hydrogenated amorphous silicon carbide (a-SiC:H, 42 at.% H, Si<sub>40</sub>C<sub>44</sub>H<sub>60</sub> cell), reaction Si-H + HBr → Si-Br + H2 of one molecule with one Si-H bond, representative 1.48 Å bond, attacked Si with 1 H, 1 C and 2 Si neighbours, leaving H with 1 Si neighbours / r2SCAN on r2SCAN+rVV10 geometries (remark: the same calculation in r2SCAN+rVV10 missed its lab check on reaction energies; the glass is a bond-switching model; includes a lasting rearrangement of the glass) / energy of reaction (referenced to the free gas and pristine glass, with the byproduct desorbed to the gas phase, negative when favorable): 0.29 eV
the reaction SiCl2CH2CHCH2* → CH2CHCH2* + SiCl2* on Ni/Si-terminated NiSi(010) (axes b < a < c) / harmonic transition-state theory on optB88-vdW//rev-vdW-DF2 (remark: the same calculation in rev-vdW-DF2 missed its lab check on barriers; the saddle has no imaginary mode on a rigid slab) / log10(k<sub>f</sub>/s⁻¹) at 200 °C: 0.3 / log10(k<sub>f</sub>/s⁻¹) at 300 °C: 2.4 / log10(k<sub>f</sub>/s⁻¹) at 400 °C: 4.0 / log10 of the site-normalized backward rate constant in s⁻¹ at unit coverages, 300 °C: 3.8
bixbyite In<sub>2</sub>O<sub>3</sub>, missing In atom complexed with a Zn-for-In substitution, 6-fold O-coordinated In site (mean distance 2.18 Å) and 6-fold O-coordinated In site (mean distance 2.19 Å), total magnetic moment 4 μB for q = +2 and 3 μB for q = +1 / HISS (remark: the same atoms are lower as another defect; the spin is unsure; such barriers missed their lab check, and real ones can be far lower) / electron capture barrier from Marcus theory (initial charge state +2): 0.39 eV
NH<sub>2</sub>- and H-passivated Si(100)-2×1 with one of each per dimer, lined up on opposite sides of the dimer row, reaction N-H* + Ti(NMe2)4 → N-Ti(NMe2)3* + HNMe2 (first ligand exchange), in-plane supercell area of 1.18 nm² / HSE06-D3(BJ)//r2SCAN+rVV10 with a ωB97M-V cluster correction (remark: not checked against measurements) / energy of adsorption of the unreacted species (exothermic taken as negative): -0.73 eV / ΔE<sub>rxn</sub> (separated reactants → separated products): -0.65 eV / ΔE (separated reactants → adsorbed products, before desorption): -0.71 eV / E<sub>des</sub> of the gas-phase product: 0.06 eV
amorphous indium gallium zinc oxide with an atomic ratio of In:Ga:Zn = 5:1:6, Zn atom (bonded to 4 O; 3.17 Å from the defect) at an O vacancy (charge +2; the missing O was bonded to 2 In and 2 Zn; nearest metals In at 2.2 Å, Zn at 2.5 Å, Zn at 2.5 Å, Zn at 2.9 Å and Zn at 3.2 Å) / DFT-r2SCAN (remark: such values missed their lab check; a learned potential made the glass; includes a lasting rearrangement of the glass) / electric quadrupole interaction constant C_Q(⁶⁷Zn): 22.5 MHz / quadrupole asymmetry parameter η: 0.67
intergranular diffusion of Al_i along the (112)[1-10] symmetric tilt CSL boundary (Σ = 3) in the CsCl-type phase of RhAl / RPBE (remark: not checked against measurements; a path might leave an antisite behind) / migration barrier in the easiest direction minus the bulk's, plus the segregation energy: -2.19 eV
the reactant complex of the gas-phase abstraction Sc(Me-amd)3 + CH3 → Sc(CH3NC(CH3)NCH2)(Me-amd)2 + CH4, doublet; Me-amd: N,N'-dimethylacetamidinate / ωB97X-D3(BJ) / entropy change from the isolated reactants at 298 K and 1 bar: -93.5 J/(mol K) / sum of Hirshfeld atomic charges Σq over the fragment from reactant 1: -0.03 e / net spin population on the first reactant fragment: 0.05
reaction ZrCpCl3* + H* → ZrCpCl2* + HCl* on Si-terminated ZrSi2(021) (axes c < a < b) / rev-vdW-DF2 (remark: the barrier may be too low, as DFT didn't follow the whole path) / Zr-Cl separation at the saddle point for the dissociating bond: 3.83 Å / d(Cl–H) at the transition state for the incipient bond: 1.36 Å / modulus of the imaginary harmonic frequency of the transition structure on a rigid slab: 40 cm-1 / net charge on the adsorbate at the saddle point (Bader partitioning): 0.05 e / ZPE difference between transition state and initial state: -0.03 eV